| crystal | space group | system | theory | remark | formation energy [eV atom⁻¹] |
|---|---|---|---|---|---|
| BSi2As | I-42d, No. 122 | - | LAK | doubtful: it includes the strain energy of another functional's geometry | -0.05 |
| CaSiN2 | I-42d | - | PBEsol | - | -1.36 |
| Zn7S3TeSe3 | Cm, No. 8 | - | r2SCAN | - | -0.84 |
| Sc4HfN4 | I4/m, No. 87 | - | OFR2 | doubtful: it includes the strain energy of another functional's geometry | -1.92 |
| ZrTa5C6 | Cmmm | - | PET-MAD-S 1.6 (machine-learned potential) | - | -0.78 |
| Pt5Al | P4/mmm, No. 123 | - | LDA | doubtful: it includes the strain energy of another functional's geometry | -0.39 |
| Sc2NbZn | P4/mmm, No. 123 | - | N12 | - | -0.04 |
| Mg2Pt5As2 | P4/mmm | - | MS-B86bl | - | -0.50 |
| Ca3Zn2Cd2 | Immm, No. 71 | - | r2SCAN+D4 | doubtful: it includes the strain energy of another functional's geometry | -0.27 |
| Ta5Rh4Pt | P4/mmm, No. 123 | - | BEEF-vdW | doubtful: it includes the strain energy of another functional's geometry | -0.47 |
| ZrPtSe2Te2 | Cm, No. 8 | ultrathin sheet, layer count 1 | HSE06+D3(BJ) | doubtful: it includes the strain energy of another functional's geometry | -0.65 |
| ordered Hf0.6Zr0.4S1.8Te0.2 | Cm, No. 8 | ultrathin sheet, layer count 1 | r2SCAN+D3(BJ) | - | -1.72 |